Calculated properties

GGA-PBE predicts that olivine LiMnAsO4 (+1% uniaxial strain along [001]) (remark: not the ground state) has a computed band gap of 0.70 eV.
HSE06@PBE predicts that HAlO2 [Cmc21] has a computed band gap of 7.22 eV.